Simulation summary

At the r2SCAN level, orthorhombic CaN6Ti4 in Cmcm shows a bulk modulus B0 of 215 GPa.